Formula, System, Method, Remark, Result
sphalerite-type Al0.67Sc0.33N with 4.17% Hf occupancy of the cation sites and 4.17% C occupancy of the anion sites, "zero external stress, random alloy modelled by one Al30Sc16Hf2C2N46 SQS", r²SCAN+rVV10, not checked against measurements, cell parameter a 4.563 Å
polar orthorhombic (Pca21) HfO2 with S on 3.12% of the anion sites, "stress-free, Hf32O62S2 cell", hybrid DFT (HSE06), not checked against measurements, cell parameter a 5.274 Å; unit-cell dimension along the b axis 5.073 Å; c lattice parameter 5.077 Å
RP-phase Ba5Zr4O13, "stress-free, space group Ccce, the ideal Ruddlesden-Popper cell's axes a ≤ b", r²SCAN+rVV10, its symmetry isn't settled, lattice parameter along the a axis 4.193 Å; length of lattice vector b 4.193 Å; unit cell parameter c 38.561 Å; V per formula unit 339.04 Å³
"SrTiO3 (perovskite, 8 f.u. cell, 2 Na in place of Sr, 2 Ta in place of Ti)", "one quasirandom supercell, relaxed to zero stress, Cm, pseudocubic axes chosen so that a ≤ b ≤ c", DFT (PBEsol), not checked against measurements, "lattice parameter along the a axis 3.898 Å; length of lattice vector b 3.907 Å; unit cell parameter c 3.907 Å; V per formula unit 59.50 Å³; mean interoctahedral B–X–B bond angle 167.0 deg; max(abs(α − 90°), abs(β − 90°), abs(γ − 90°)) 0.1 deg"
"BaTiO3 (perovskite, 8 f.u. cell, 1 Na in place of Ba, 1 Nb in place of Ti)", "single SQS, zero stress, space group R3m, pseudocubic axes a ≤ b ≤ c", r²SCAN+rVV10, not checked against measurements, "lattice parameter along the a axis 3.999 Å; length of lattice vector b 3.999 Å; unit cell parameter c 3.999 Å; V per formula unit 63.97 Å³; mean interoctahedral B–X–B bond angle 172.6 deg; max(abs(α − 90°), abs(β − 90°), abs(γ − 90°)) 0.1 deg"
layered hexagonal (held flat) ZnO with Ce on 2.08% of the cation sites and compensating vacancies on 2.08% of the cation sites, "stress-free, one quasi-random Zn46CeO48 cell", DFT (PBEsol), not checked against measurements, cell parameter a 3.420 Å; c lattice parameter 4.512 Å
cubic zinc-blende AlN with 12.5% of the cations substituted by Sr and 12.5% by Hf, "zero external stress, random alloy modelled by one Al36Sr6Hf6N48 SQS", DFT (r2SCAN), not checked against measurements, cell parameter a 4.582 Å
Na/In co-doped rocksalt ZnO with 8.33% Na and 8.33% In on the cation sites, "zero external stress, random alloy modelled by one Zn40Na4In4O48 SQS", DFT-LDA, not checked against measurements, cell parameter a 4.267 Å
polar orthorhombic (Pca21) Hf0.5Zr0.5O2 with Y on 6.25% of the cation sites and P on 6.25% of the cation sites, "zero external stress, random alloy modelled by one Hf14Zr14Y2P2O64 SQS", r²SCAN+rVV10, not checked against measurements, cell parameter a 5.290 Å; unit-cell dimension along the b axis 5.050 Å; c lattice parameter 5.090 Å
polar Pca2₁ Hf0.5Zr0.5O2 with cation-site Sc and anion-site H fractions of 3.12% and 1.56% respectively, "zero external stress, random alloy modelled by one Zr16Hf15ScO63H SQS", DFT (PBEsol), not checked against measurements, cell parameter a 5.237 Å; unit-cell dimension along the b axis 5.033 Å; c lattice parameter 5.058 Å
zinc blende Al0.67Sc0.33N with As on 4.17% of the anion sites, "stress-free, one quasi-random Al32Sc16N46As2 cell", DFT (r2SCAN), not checked against measurements, cell parameter a 4.587 Å
"lithium and hafnium co-doped AlN, hexagonal BN-like polymorph with planarity enforced, 2.08% and 4.17% of cation sites respectively", "zero external stress, random alloy modelled by one Al45Hf2LiN48 SQS", DFT-LDA, not checked against measurements, cell parameter a 3.298 Å; c lattice parameter 4.134 Å
zinc blende Al0.67Sc0.33N with C on 4.17% of the anion sites and O on 4.17% of the anion sites, "stress-free, one quasi-random Al32Sc16C2N44O2 cell", DFT-LDA, not checked against measurements, cell parameter a 4.502 Å
planar-constrained hexagonal h-AlN with 33.3% of the cations replaced by Y, "epitaxially strained to the (0001) plane of the wurtzite phase at 0% biaxial strain, single Al32Y16N48 SQS", DFT (PBEsol), not checked against measurements, cell parameter a 3.350 Å; c lattice parameter 4.832 Å
"calcium and zirconium co-doped AlN, hexagonal BN-like polymorph with planarity enforced, 8.33% and 8.33% of cation sites respectively", "epitaxially strained to the (0001) plane of the wurtzite phase at -3% biaxial strain, single Al40Ca4Zr4N48 SQS", DFT (PBEsol), not checked against measurements, cell parameter a 3.117 Å; c lattice parameter 4.838 Å
"layered hexagonal AlN held planar, containing substitutional oxygen on 6.25% of anion sites compensated by vacancies on 2.08% of cation sites", "clamped to the wurtzite phase's (0001) plane at 0% biaxial strain, Al47N45O3 cell", r²SCAN+rVV10, not checked against measurements, cell parameter a 3.104 Å; c lattice parameter 4.378 Å